Li2MgI4 (space group Cmmm, orthorhombic), point defect V_I[0] (5-fold site), 42-site supercell, all Δμ = 0 relative to the elemental phases
functional: r²SCAN
E_f: 3.7 eV

B6P3AsSb2 (space group Cm), Sn substituting for Sb (site 2 of 2), 1 in 12
functional: HSE
calculated largest gap near EF: 0.855 eV
calculated energy separation between the highest filled and lowest empty states: 0.000 eV